DFT results

hexagonal PbGe₂C(112̄0) slab [P6̄m2], 9.8 Å thick film | DFT-PBE | average nearest-neighbor distance 2.130 angstrom | slab thickness d between the centres of the outermost atoms 9.002 angstrom | shortest nearest-neighbor distance 1.900 angstrom
monoclinic WMo₂ReS₈ [Pm], sheet, 1 ML | PBE+D3(BJ) | average nearest-neighbor distance 2.401 angstrom | height difference Δz between the highest and lowest atoms 3.169 angstrom | a-axis length 3.162 angstrom | lattice constant b 10.87 angstrom
trigonal SnO₂ [P3̄m1], sheet, 1 ML | PBE+D3(BJ) | average nearest-neighbor distance 2.121 angstrom | height difference Δz between the highest and lowest atoms 2.035 angstrom | a-axis length 3.223 angstrom
chalcopyrite AgInSe2 [I-42d], (110) surface, 6.4 Å film | DFT-r2SCAN | average nearest-neighbor distance 2.558 angstrom | slab thickness d between the centres of the outermost atoms 5.037 angstrom | shortest nearest-neighbor distance 2.507 angstrom
monoclinic InGa₄PSb₄(0 1 0) slab [Cm], 4.3 Å thick film | DFT-PBEsol | average nearest-neighbor distance 2.509 angstrom | slab thickness d between the centres of the outermost atoms 3.031 angstrom | shortest nearest-neighbor distance 2.290 angstrom
orthorhombic NiSi(0 0 1) slab [Pnma], 8.3 Å thick film | DFT-PBEsol | average nearest-neighbor distance 2.258 angstrom | slab thickness d between the centres of the outermost atoms 6.980 angstrom | shortest nearest-neighbor distance 2.229 angstrom
monoclinic Na₃WMo₂O₆(1 0 0) slab [C2/m], 15.2 Å thick film | DFT-PBE | average nearest-neighbor distance 2.112 angstrom | slab thickness d between the centres of the outermost atoms 13.97 angstrom | shortest nearest-neighbor distance 1.778 angstrom
orthorhombic ordered Mg₀.₅Zn₀.₅F₂(1 0 0) slab [Cmmm], 6.7 Å thick film | DFT-PBE | average nearest-neighbor distance 1.979 angstrom | slab thickness d between the centres of the outermost atoms 6.182 angstrom | shortest nearest-neighbor distance 1.907 angstrom
orthorhombic Fe₂PtPd(1 1 0) slab [Pmmm], 8.7 Å thick film | DFT-PBEsol | average nearest-neighbor distance 2.596 angstrom | slab thickness d between the centres of the outermost atoms 6.513 angstrom | shortest nearest-neighbor distance 2.586 angstrom
orthorhombic RuB₂(1 0 0) slab, 5.7 Å thick film | DFT-r2SCAN | average nearest-neighbor distance 1.852 angstrom | slab thickness d between the centres of the outermost atoms 4.123 angstrom | shortest nearest-neighbor distance 1.702 angstrom
zinc-blende AlAs(1 1 0) slab, 10.0 Å thick film | DFT-r2SCAN | average nearest-neighbor distance 2.439 angstrom | slab thickness d between the centres of the outermost atoms 8.452 angstrom | shortest nearest-neighbor distance 2.417 angstrom
rhombohedral PdNi(112̄0) slab [R3̄m], 5.3 Å thick film | DFT-PBEsol | average nearest-neighbor distance 2.462 angstrom | slab thickness d between the centres of the outermost atoms 4.080 angstrom | shortest nearest-neighbor distance 2.414 angstrom
AuIn4 [Ccce], (110) surface, 8.5 Å film | DFT-r2SCAN | average nearest-neighbor distance 2.833 angstrom | slab thickness d between the centres of the outermost atoms 6.984 angstrom | shortest nearest-neighbor distance 2.789 angstrom
orthorhombic ZrGa₂(0 1 0) slab [Cmmm], 6.5 Å thick film | DFT-PBE | average nearest-neighbor distance 2.827 angstrom | slab thickness d between the centres of the outermost atoms 4.512 angstrom | shortest nearest-neighbor distance 2.776 angstrom
orthorhombic Ti₂SO(0 1 0) slab [Imm2], 9.2 Å thick film | DFT-PBEsol | average nearest-neighbor distance 2.122 angstrom | slab thickness d between the centres of the outermost atoms 7.510 angstrom | shortest nearest-neighbor distance 1.930 angstrom
trigonal Ag₂CuAl(112̄0) slab [P3m1], 4.2 Å thick film | DFT-PBEsol | average nearest-neighbor distance 2.552 angstrom | slab thickness d between the centres of the outermost atoms 2.946 angstrom | shortest nearest-neighbor distance 2.366 angstrom
KO₃Cl, (010) film, t ≈ 8 Å, outermost O atoms replaced with Se | DFT-PBEsol | average nearest-neighbor distance 1.822 angstrom | height difference Δz between the highest and lowest atoms 8.954 angstrom | substituent–host NN distance in the slab 2.179 angstrom
orthorhombic Sc₃CoC₄(1 0 0) slab [Immm], 6.8 Å thick film | DFT (LDA) | average nearest-neighbor distance 1.800 angstrom | slab thickness d between the centres of the outermost atoms 5.253 angstrom | shortest nearest-neighbor distance 1.345 angstrom
trigonal ordered Mg₀.₅Zn₀.₅Se(112̄0) slab [P3m1], 8.3 Å thick film | DFT-PBE | average nearest-neighbor distance 2.463 angstrom | slab thickness d between the centres of the outermost atoms 6.728 angstrom | shortest nearest-neighbor distance 2.395 angstrom
orthorhombic TiGeO₄(0 1 0) slab [Cmmm], 9.8 Å thick film | DFT-r2SCAN | average nearest-neighbor distance 1.881 angstrom | slab thickness d between the centres of the outermost atoms 8.906 angstrom | shortest nearest-neighbor distance 1.808 angstrom
vacancy-ordered double perovskite Rb₂TiCl₆(1 1 1) slab [Fm3̄m], 5.7 Å thick film | DFT-PBEsol | average nearest-neighbor distance 2.564 angstrom | slab thickness d between the centres of the outermost atoms 2.713 angstrom | shortest nearest-neighbor distance 2.343 angstrom
orthorhombic Mg₆SiSnGe(1 0 0) slab [Imm2], 6.9 Å thick film | DFT-PBE | average nearest-neighbor distance 2.756 angstrom | slab thickness d between the centres of the outermost atoms 5.304 angstrom | shortest nearest-neighbor distance 2.684 angstrom
FeB-type HfSi(1 0 0) slab [Pnma], 10.3 Å thick film | DFT-r2SCAN | average nearest-neighbor distance 2.545 angstrom | slab thickness d between the centres of the outermost atoms 8.637 angstrom | shortest nearest-neighbor distance 2.423 angstrom
beta-CuCl(112̄0) slab, 5.7 Å thick film | DFT-PBE | average nearest-neighbor distance 2.240 angstrom | slab thickness d between the centres of the outermost atoms 4.383 angstrom | shortest nearest-neighbor distance 2.223 angstrom